Computed values

We ran r²SCAN on HSE06 geometries on a P substitutional on Al in α-Al2O3 (charge -1, spin 1/2, about C3 symmetry, nucleus: Al with 6 O at 1.85 to 1.99 Å, 4.62 Å from the atom with the most spin, mean of 3 alike) (remark: the isotropic part lacks core polarization) and found that its isotropic ²⁷Al HFCC is 2.47 MHz and its axial hyperfine coupling constant b of ²⁷Al with A∥ = a + 2b is 0.38 MHz.

When As on Al's site in wurtzite AlN in P63mc (charge -1, spin 1/2, about Cs symmetry, nucleus: Al with 4 N at 1.87 to 1.88 Å, 3.2 Å from the atom with the most spin, mean of 2 alike) is calculated with PBEsol on HSE06 geometries (remark: this charge is never the stable one; the isotropic part lacks core polarization), the isotropic ²⁷Al HFCC is 7.10 MHz and the axial hyperfine coupling constant b of ²⁷Al with A∥ = a + 2b is 0.59 MHz.